DFT (r2SCAN) gives La12Si5Bi in Immm, #71 a mean Bader basin volume (La) of 29.5 Å³, a mean Bader basin volume (Si) of 30.1 Å³ and a mean Bader basin volume (Bi) of 47.5 Å³.
DFT (r2SCAN) gives Pd3Ag2Al in Cmmm a field gradient Vzz (Al) of -0.68 ×10²¹ V/m², a field gradient's asymmetry (Al) of 0.05, a quadrupole coupling size (Al) of 2.39 MHz and a highest NQR line (Al) of 0.718 MHz.
DFT (r2SCAN) gives the calcium manganese selenide CaMn4Se8 in R-3m, #166 a mean Bader basin volume (Ca) of 14.5 Å³, a mean Bader basin volume (Mn) of 10.7 Å³ and a mean Bader basin volume (Se) of 32.8 Å³.
DFT (r2SCAN) gives TiVWMo3 intermetallic in P21/m, #11 a mean Bader basin volume (Ti) of 9.9 Å³, a mean Bader basin volume (V) of 11.3 Å³, a mean Bader basin volume (W) of 18.6 Å³ and a mean Bader basin volume (Mo) of 17.2 Å³.
DFT (r2SCAN) predicts that SrGeRuO5 in C2/c, #15 has an electrons per atom (filled shells, O 2p) of 5.0 and a band centre from the valence band top (filled shells, O 2p) of -4.12 eV.
DFT (r2SCAN) predicts that Zr2AgGa intermetallic in Fm-3m, #225 has a states at the Fermi level of 0.24 per eV per atom.
DFT (r2SCAN) predicts that CaZn2Al2 intermetallic in P4/nmm, #129 has a states at the Fermi level per eV per atom of its element (Ca 3d) of 0.37, a states at the Fermi level per eV per atom of its element (Zn 3d) of 0.013 and a states at the Fermi level per eV per atom of its element (Al 3p) of 0.48.
DFT (r2SCAN) gives BaCoIn4 intermetallic in Pmma, #51 a mean Bader charge (Ba) of 1.18 e, a mean Bader charge (Co) of -0.50 e and a mean Bader charge (In) of -0.17 e.
DFT (r2SCAN) predicts that AgAuAl in I4mm has a states at the Fermi level per eV per atom of its element (Ag 4d) of 0.041, a states at the Fermi level per eV per atom of its element (Au 5d) of 0.053 and a states at the Fermi level per eV per atom of its element (Al 3p) of 0.26.
r2SCAN+rVV10 gives Fr6Te2Se in Immm, #71 an energy above hull of 27 meV/atom, a density of 5.37 g/cm³ and a formation energy with spin-orbit coupling of -1.176 eV/atom.
DFT (r2SCAN) predicts that Mg2Ag5Zn2 intermetallic in P-6m2, #187 has a wavelength (dip in reflectance) of 410 nm and a reflectance (dip in reflectance) of 65 %.
DFT (r2SCAN) gives NdAsS in Pnma, #62 a bulk modulus of 83 GPa.